| Compound | Symmetry | Method | Remark | Formation energy [eV/atom] |
|---|---|---|---|---|
| Cd4Hg3S6Se | Cm | r²SCAN | - | -0.6 |
| Ca3Y | P4/nmm | r²SCAN | - | 0.0 |
| CrMoFe | Cmmm | vdW-DF | doubtful: it includes the strain energy of another functional's geometry | 0.1 |
| RhSn4 | Ccce | LDA | doubtful: it includes the strain energy of another functional's geometry | -0.3 |
| B4NbTi2 | Immm | r²SCAN | - | -1.0 |
| BeP2 | P2_1/c | HSE06 | - | -0.4 |
| GaK | Pnma | PBEsol | - | 0.0 |
| Cu12W2Zn | C2/m | r²SCAN | - | 0.2 |
| Hf3ZrCl8 | Cm | LDA | - | -2.0 |
| AgAuIn2Mg2Te6 | P1 | MACE-MPA-0+D3(BJ) (machine-learned potential) | - | -0.4 |
| NiSi2Ti | P4/nmm | vdW-DF | doubtful: it includes the strain energy of another functional's geometry | -0.4 |
| MoWCo3Pt4 | Cm | PET-OMat-S (machine-learned potential) | - | -0.2 |